- tetragonal Ba13Sn8Si6As22 (I-42m, No. 121), potassium on the barium site, position 2a, x/a = 0, y/b = 0, z/c = 0: r2SCAN+rVV10 with HSE06 band edges transition level above valence band (0/-1) 0.03 eV, transition level below conduction band (0/-1) 1.15 eV
- rock-salt BaTe, tellurium self-interstitial: DD-RSH-CAM (remark: further charges may be stable) transition level above valence band (+2/0) 0.51 eV, transition level below conduction band (+2/0) 2.25 eV, transition level above valence band (0/-2) 2.70 eV, transition level below conduction band (0/-2) 0.06 eV
- h-BN (P63/mmc, No. 194), complex of magnesium on the boron site and a boron-site vacancy: PBE0 (remark: Mg_B–v_B(+1) can rearrange into a lower defect; Mg_B–v_B(0) can rearrange into a lower defect; Mg_B–v_B(0) has rearranged away from the named sites; Mg_B–v_B can rearrange into a lower defect) transition level above valence band (+1/0) 1.25 eV
- chalcopyrite AgInTe2, tellurium-site vacancy: r2SCAN+rVV10 with HSE06 band edges transition level above valence band (+2/0) 0.01 eV, transition level below conduction band (+2/0) 0.98 eV